## Y3Au2Si4 in C2/m, No. 12
DFT-r2SCAN results
real permittivity ε′ at 633 nm: 3.8
ε2 at 633 nm: 18

## NdCo2Ge2 in I4/mmm, No. 139
DFT-r2SCAN results
real permittivity ε′ at 633 nm: 3.5
ε2 at 633 nm: 13

## Zr3Ag5 in P4/mmm
DFT-r2SCAN results
real permittivity ε′ at 633 nm: -16
ε2 at 633 nm: 24

## Ba3Au3Zn8 in C2/m
DFT-r2SCAN results
real permittivity ε′ at 633 nm: -9.6
ε2 at 633 nm: 15

## Mg2Ir3PdSi4 in P-4m2, No. 115
DFT-r2SCAN results
real permittivity ε′ at 633 nm: -6.0
ε2 at 633 nm: 22

## TmAuAl in Pnma
DFT-r2SCAN results
real permittivity ε′ at 633 nm: -0.62
ε2 at 633 nm: 17

## Zr2PtGe2 in P4/mbm, No. 127
DFT-r2SCAN results
real permittivity ε′ at 633 nm: 5.8
ε2 at 633 nm: 18

## Cu4Zn2Ge in Cmmm, No. 65
DFT-r2SCAN results
real permittivity ε′ at 633 nm: -18
ε2 at 633 nm: 16

## Zr4InSn in P4/mcc, No. 124
DFT-r2SCAN results
real permittivity ε′ at 633 nm: 3.4
ε2 at 633 nm: 19

## ZrTaOs in Imma, No. 74
DFT-r2SCAN results
real permittivity ε′ at 633 nm: 4.5
ε2 at 633 nm: 27

## Sr3Pt2Cu4 in C2/m, No. 12
DFT-r2SCAN results
real permittivity ε′ at 633 nm: 2.4
ε2 at 633 nm: 11

## ZrCu2 in I4/mmm
DFT-r2SCAN results
real permittivity ε′ at 633 nm: -1.9
ε2 at 633 nm: 28

## Fe2Rh4ZnAl in P4/mmm
DFT-r2SCAN results
real permittivity ε′ at 633 nm: 9.5
ε2 at 633 nm: 31

## YMg3Pd in P21/m, No. 11
DFT-r2SCAN results
real permittivity ε′ at 633 nm: -9.8
ε2 at 633 nm: 17

## Fe2P in P-62m
DFT-r2SCAN results
real permittivity ε′ at 633 nm: 2.1
ε2 at 633 nm: 25

## RhSn in P6/mmm, No. 191
DFT-r2SCAN results
real permittivity ε′ at 633 nm: -1.4
ε2 at 633 nm: 21

## Ti4Mo3Ir in Pmmm, No. 47
DFT-r2SCAN results
real permittivity ε′ at 633 nm: -2.0
ε2 at 633 nm: 23

## VNiAl in Cmcm, No. 63
DFT-r2SCAN results
real permittivity ε′ at 633 nm: 2.1
ε2 at 633 nm: 22

## PdTi6N4 in Cmcm, No. 63
DFT-r2SCAN results
real permittivity ε′ at 633 nm: -3.9
ε2 at 633 nm: 17

## HfTiW4 in F-43m, No. 216
DFT-r2SCAN results
real permittivity ε′ at 633 nm: 8.5
ε2 at 633 nm: 35

## LaPtPO in P4/nmm
DFT-r2SCAN results
real permittivity ε′ at 633 nm: 4.4
ε2 at 633 nm: 0.70

## SrSn3Sb4 in Pnma, No. 62
r2SCAN+rVV10 results
real permittivity ε′ at 633 nm: 24
ε2 at 633 nm: 20

## Sr2Pd4InGe3 in P-4m2
DFT-r2SCAN results
real permittivity ε′ at 633 nm: -13
ε2 at 633 nm: 12

## SrBiSb in Cmcm, No. 63
r2SCAN+rVV10 results
real permittivity ε′ at 633 nm: -3.1
ε2 at 633 nm: 12